amorphous InGaZnO4 (cooled at 270 K/ps), O atom (neighbours Ga at 1.89 Å (which has 4 O), Zn at 2.00 Å (3 O), In at 2.10 Å (6 O); 3.55 Å from the defect) at an O vacancy holding one H (charge -1; as H on metal; the missing O was bonded to 2 In and 2 Zn; nearest metals Zn at 1.8 Å, In at 2.1 Å, Zn at 2.1 Å, In at 2.4 Å and Ga at 3.3 Å) by HSE06 ΔSCF on r2SCAN geometries (remark: not checked against measurements; a learned potential made the glass; it may ionize in a larger cell; metals trap two of the electrons, and in HSE06 such forms are almost never as stable as charge +1; without the cell's charged background, about 0.2 eV higher per unit of positive charge) => O 1s core-level shift (CLS) from the mean O binding energy in the pristine film -1.17 eV